Calculated properties

Hf2AsP (#166) | DFT (r2SCAN) | a: 3.740 Å | lattice parameter c: 18.59 Å
mercury zinc sulfide HgZnS2 (#160), (11-20) facet, d_slab = 7.9 Å | DFT (PBEsol) | ionization potential (IP): 5.87 eV
niobium vanadium manganese selenide NbVMnSe4 (#1), substitutional As impurity at the Se site (As_Se) (next to 1 Mn, 1 Nb and 2 V), 1 of 16 replaced | PET-OMat-S (machine-learned potential) | substitutional energy: 1.00 eV
ScBi2SbSe6, 2D sheet | DFT (PBEsol) | computed largest spacing between adjacent energy levels near the Fermi level: 0.819 eV | computed energy gap between occupied and unoccupied states: 0.819 eV
In7P2As2Sb3 (I-4m2), neutral As vacancy, 28-atom cell, from the pure elements | optB88-vdW (remark: doubtful: it includes the strain energy of another functional's geometry) | E_form: 1.50 eV
BaCaLa (P4/nmm), (100) surface, 7.8 Å film | DFT (r2SCAN) | computed Eg: 0.00 eV
actinium thallium selenide AcTlSe2 (#166), (11-20) facet, d_slab = 11.3 Å | DFT (r2SCAN) | surface formation energy: 0.63 J/m^2
SnPb5SeTeS4 (Pm) | DFT (PBEsol) | volume: 27.3 Å3/atom